With r2SCAN, we obtain for Os on Si's site in alpha-quartz SiO2 (P3221) (net spin 3 μB at charge -1 and 2 μB at charge -2, in a metastable form at charge -2) (remark: such values missed their lab check) an E$_{rel}$ (q = -1, from the q = -2 geometry) of 1.36 eV, an electron–phonon coupling strength (Huang–Rhys factor) in charge state -1, from the geometry of charge state -2 of 49, an effective mode energy in charge state -1, one-dimensional -1/-2 configuration coordinate of 22 meV, an E$_{rel}$ (q = -2, from the q = -1 geometry) of 1.08 eV, an electron–phonon coupling strength (Huang–Rhys factor) in charge state -2, from the geometry of charge state -1 of 38 and an effective mode energy in charge state -2, one-dimensional -1/-2 configuration coordinate of 21 meV.
With HISS, we obtain for As at the Hf position ($\mathrm{As_{Hf}}$) in m-HfO$_{2}$ (M$_{tot}$ = 0 μ_B at q = -3, M$_{tot}$ = 1 μ_B at q = -4) (remark: one charge is never the lowest (negative U); the same atoms are lower as another defect; a lower electronic state was found; it has rearranged away from the named sites; such values missed their lab check) an E$_{rel}$ (q = -3, from the q = -4 geometry) of 3.13 eV.